{"compound": "In₂O₇Si₂", "space_group": "C2/m", "system": "Zr_In center, site fraction 1/8", "method": "HSE06", "substitution energy E_sub [eV]": -3.3}